DFT results

r²SCAN predicts that HfZrPt (Fmmm) has an interband imaginary permittivity ε″ at 3 eV of 13 and an interband imaginary permittivity ε″ at 5 eV of 10.

r²SCAN gives Ag2 Ga1 Sn1 Sr1 (I4mm, #107) an interband imaginary permittivity ε″ at 0.5 eV of 38, an interband imaginary permittivity ε″ at 0.75 eV of 24, an interband imaginary permittivity ε″ at 1 eV of 12, an interband imaginary permittivity ε″ at 1.25 eV of 13, an interband imaginary permittivity ε″ at 1.5 eV of 14 and an interband imaginary permittivity ε″ at 2 eV of 12.

r²SCAN+rVV10 predicts that Bi1 Ga1 In1 (P21/m, #11) has an interband imaginary permittivity ε″ at 3 eV of 8.4 and an interband imaginary permittivity ε″ at 5 eV of 3.0.

r²SCAN predicts that ZrFePt2 (P4/mmm) has an interband imaginary permittivity ε″ at 3 eV of 21 and an interband imaginary permittivity ε″ at 5 eV of 9.9.

r²SCAN gives Mg2 Pt1 Zn3 (R-3m, #166) an interband imaginary permittivity ε″ at 0.5 eV of 40, an interband imaginary permittivity ε″ at 0.75 eV of 31, an interband imaginary permittivity ε″ at 1 eV of 32, an interband imaginary permittivity ε″ at 1.25 eV of 30, an interband imaginary permittivity ε″ at 1.5 eV of 27 and an interband imaginary permittivity ε″ at 2 eV of 20.

r²SCAN predicts that Cu2AgZn6 (C2/m) has an interband imaginary permittivity ε″ at 3 eV of 15 and an interband imaginary permittivity ε″ at 5 eV of 4.0.

r²SCAN predicts that HfMoGa (Imma) has an interband imaginary permittivity ε″ at 3 eV of 15 and an interband imaginary permittivity ε″ at 5 eV of 8.3.

r²SCAN+rVV10 predicts that Ca3PdSn3Bi2 (P-62m) has an interband imaginary permittivity ε″ at 3 eV of 13 and an interband imaginary permittivity ε″ at 5 eV of 7.9.